[PET-MAD-S 1.6 (machine-learned potential)] tetragonal Cd4AgAl3 (P4/mmm, tetragonal) (remark: without LO-TO splitting): highest phonon wavenumber at q = 0 (without LO–TO splitting) = 222 cm⁻¹
[GGA-PBEsol] rhombohedral Li3AgAl4O8 (R-3m, rhombohedral) (remark: without LO-TO splitting): highest phonon wavenumber at q = 0 (without LO–TO splitting) = 783 cm⁻¹
[PET-MAD-S 1.6 (machine-learned potential)] trigonal Nb10Pb7 (P-31m, trigonal) (remark: without LO-TO splitting): highest phonon wavenumber at q = 0 (without LO–TO splitting) = 229 cm⁻¹
[PET-OMat-S (machine-learned potential)] hexagonal ScAl3C3 (P6_3/mmc, hexagonal) (remark: without LO-TO splitting): highest phonon wavenumber at q = 0 (without LO–TO splitting) = 767 cm⁻¹
[GGA-PBEsol] rhombohedral Mg2Zn5S7 (R3m, rhombohedral) (remark: without LO-TO splitting): highest phonon wavenumber at q = 0 (without LO–TO splitting) = 406 cm⁻¹
[GGA-PBEsol] orthorhombic CaCoRh4P2 (Immm, orthorhombic) (remark: without LO-TO splitting): highest phonon wavenumber at q = 0 (without LO–TO splitting) = 426 cm⁻¹
[r²SCAN+D3(BJ)] monoclinic C2H9N4Te4P (Cc, monoclinic), at 2.5 GPa (remark: without LO-TO splitting): highest phonon wavenumber at q = 0 (without LO–TO splitting) = 3536 cm⁻¹
[PET-OMat-S (machine-learned potential)] tetragonal TiNiC2 (P4/nmm, tetragonal) (remark: without LO-TO splitting): highest phonon wavenumber at q = 0 (without LO–TO splitting) = 1294 cm⁻¹
[r²SCAN] cubic Ti3Mg (Pm-3m, cubic) (remark: without LO-TO splitting): highest phonon wavenumber at q = 0 (without LO–TO splitting) = 306 cm⁻¹
[PET-MAD-S 1.6 (machine-learned potential)] HfNbGaC (Pm) (remark: without LO-TO splitting): highest phonon wavenumber at q = 0 (without LO–TO splitting) = 618 cm⁻¹
[PET-OMat-S (machine-learned potential)] orthorhombic PtIrCu2Al2 (Fmm2, orthorhombic) (remark: without LO-TO splitting): highest phonon wavenumber at q = 0 (without LO–TO splitting) = 393 cm⁻¹
[PET-OMat-S (machine-learned potential)] CuAlTe2 (P42/m) (remark: without LO-TO splitting): highest phonon wavenumber at q = 0 (without LO–TO splitting) = 348 cm⁻¹
[HSEsol] orthorhombic RhPt5 (Cmmm, orthorhombic) (remark: without LO-TO splitting): highest phonon wavenumber at q = 0 (without LO–TO splitting) = 211 cm⁻¹
[HISS] UHg2 (P6/mmm) (remark: doubtful; without LO-TO splitting): highest phonon wavenumber at q = 0 (without LO–TO splitting) = 117 cm⁻¹
[GGA-PBEsol] MgAu2CoC (P4/mmm) (remark: without LO-TO splitting): highest phonon wavenumber at q = 0 (without LO–TO splitting) = 686 cm⁻¹
[PET-OMat-S+D3(BJ) (machine-learned potential)] triclinic C13H12N2O2 (P-1, triclinic), at 3 GPa (remark: without LO-TO splitting): highest phonon wavenumber at q = 0 (without LO–TO splitting) = 3151 cm⁻¹
[GGA-PBEsol] trigonal Mg4Sn2STe5 (P3m1, trigonal) (remark: without LO-TO splitting): highest phonon wavenumber at q = 0 (without LO–TO splitting) = 269 cm⁻¹
[PET-OMat-S (machine-learned potential)] tetragonal ScPdAs2 (P4/nmm, tetragonal) (remark: without LO-TO splitting): highest phonon wavenumber at q = 0 (without LO–TO splitting) = 199 cm⁻¹
[SevenNet-l3i5 (machine-learned potential)] rhombohedral Sc2MoS (R-3m, rhombohedral) (remark: without LO-TO splitting): highest phonon wavenumber at q = 0 (without LO–TO splitting) = 273 cm⁻¹
[MACE-MPA-0 (machine-learned potential)] tetragonal NbZrGe2O8 (P-42m, tetragonal) (remark: without LO-TO splitting): highest phonon wavenumber at q = 0 (without LO–TO splitting) = 780 cm⁻¹
[PET-OMat-S (machine-learned potential)] Ti3Cr5 (Im-3m) (remark: without LO-TO splitting): highest phonon wavenumber at q = 0 (without LO–TO splitting) = 281 cm⁻¹
[SevenNet-l3i5+D3(BJ) (machine-learned potential)] orthorhombic C18Br6 (Fdd2, orthorhombic), at 3 GPa (remark: without LO-TO splitting): highest phonon wavenumber at q = 0 (without LO–TO splitting) = 2152 cm⁻¹
[MACE-MPA-0 (machine-learned potential)] tetragonal Y3CoAg2 (P4/mmm, tetragonal) (remark: without LO-TO splitting): highest phonon wavenumber at q = 0 (without LO–TO splitting) = 160 cm⁻¹
[GGA-PBEsol] Ni5PdAl2 (I4/mmm) (remark: without LO-TO splitting): highest phonon wavenumber at q = 0 (without LO–TO splitting) = 360 cm⁻¹